Calculated properties

As on Si's site near the interface of SiO2 on the polar faces of 4H-SiC, 2.5 Å into the amorphous SiO2 from interface 2, the C face, (000-1), of 4H-SiC against SiO2, at a site bonded to 1 C + 3 O; DFT-HSE06 (remark: one site in one model; its depth differs with its charge); net spin moment (charge state +1) 0.00 μB; length of the As atom's shortest bond, to O (charge state +1) 1.671 Å; intrinsic atomic orbital (IAO) charge of the As atom (charge state +1) 1.90 e
Fe on Ga's site with added H near the interface of Al2O3 on GaN(0001), 3.4 Å into the GaN from interface 1, the Ga face, (0001), of GaN against Al2O3; DFT-HSE06 (remark: one site in one model; the passivant doesn't stay bonded at the defect; its depth differs with its charge); net spin moment (charge state +1) 5 μB; largest Hirshfeld spin of one atom, on Fe (charge state +1) 4.07 μB
interstitial H near the interfaces of the HfO$_{2}$/SiO$_{2}$ stack on Si(110), depth 0.6 Å in Si at interface 1 (top (110) Si face against SiO$_{2}$), bonded to 1 Si in charge state +1 and to 1 Si in charge state -1; DFT-HSE06 (remark: one site in one model); net spin moment (charge state +1) 0.00 μB; length of the H atom's shortest bond, to Si (charge state +1) 1.536 Å; intrinsic atomic orbital (IAO) charge of the H atom (charge state +1) -0.14 e
silicon vacancy near the interface between SiO$_{2}$ and Si$_{0.75}$Ge$_{0.25}$(001) strained to the Si lattice, z = 5.0 Å into Si$_{0.75}$Ge$_{0.25}$, with z = 0 at interface 1, site surrounded by 1 Ge and 3 Si nearest neighbours; DFT-HSE06 (remark: one site in one model); net spin moment (charge state -1) 1 μB; shortest distance across the vacancy, Si-Si (charge state -1) 2.55 Å; largest Hirshfeld spin of one atom, on Si (charge state -1) 0.41 μB
an O dangling bond (backed by one Si) with Cl in place of the O near the interface of SiO2 on Si(001) (model 2), 3.8 Å into the amorphous SiO2 from interface 2; DFT-HSE06 (remark: one site in one model); net spin moment (charge state 0) 0.00 μB; length of the Cl atom's shortest bond, to Si (charge state 0) 2.023 Å; intrinsic atomic orbital (IAO) charge of the Cl atom (charge state 0) -0.28 e